GGA-PBEsol gives cubic AgLa in No. 221 an elastic Debye temperature θD of 152.2 K. Experiment gives it a Debye temperature of 125 K (cubic, calorimetric).
SevenNet-l3i5 (machine-learned potential) predicts that Ti3NbO8 in P2/m (-1.5% biaxial strain in the (100) plane) has an E(ε) − E(0) of 4.015 meV atom⁻¹ and an average in-plane normal stress (+ tensile, − compressive) of -3.894 GPa.
GGA-PBEsol predicts that SnGe in F-43m (at 4 GPa) has a cell parameter a of 5.981 Å, a mass per unit volume of 5.939 g cm⁻³ and a mean nearest-neighbour (NN) spacing of 2.590 Å.
r²SCAN gives SiC in P63/mmc a near-Fermi-level density of states (DOS, window half-width ≈ 0.2 eV) of 0.091 states/eV per atom.